crystal; case; functional; result
CH₃CHOH adsorbed on the Ru(0001) surface with 1.9 preadsorbed Cp ligands per nm²; simulation cell of 1.59 nm² in the surface plane; rev-vdW-DF2; "shortest interfacial C–Ru bond, adsorbate C to surface Ru 2.14 Å; shortest interfacial O–Ru bond, adsorbate O to surface Ru 2.26 Å; d_max(C-H) within the adsorbate 1.11 Å; adsorbate C–C bond length 1.52 Å; r(C–O) within the adsorbate 1.49 Å; r(O–H) within the adsorbate 0.99 Å"
EtCpH adsorbed on Al/Ru-terminated RuAl(110); EtCpH: 1-ethylcyclopentadiene; rev-vdW-DF2; "shortest interfacial C–Ru bond, adsorbate C to surface Ru 2.20 Å; maximum C-C bond length within the adsorbate 1.54 Å"